Computed values

According to r2SCAN-D4//ωB97X-D3(BJ), the formation of the GeH2Cl⁺/F⁻ ion pair in electron collisions with free GeH2FCl molecules (remark: not checked against measurements) has a 0 K thermochemical threshold energy of 10.12 eV.